Computed values

| crystal | symmetry | theory | remark | energy of mixing from Ta4GaTe4S4 and Ta4GaSe4S4 in the F-43m structure [meV/atom] |
|---|---|---|---|---|
| Ta4GaTe3SeS4 | R3m | r2SCAN+SOC | doubtful: the cell and its end members may not have kept one structure | 8.632 |